Simulation summary

Crystal & System & Method & Closest bonding distance of adsorbate Al to surface S [Å] & Largest Al-C bond length change upon adsorption [Å] \\
\hline
AlEt3 adsorbed on a free monolayer of MoS2, with one top S in 16 missing & coverage 0.72 per nm², intact & r2SCAN+rVV10 & 2.70 & 0.025 \\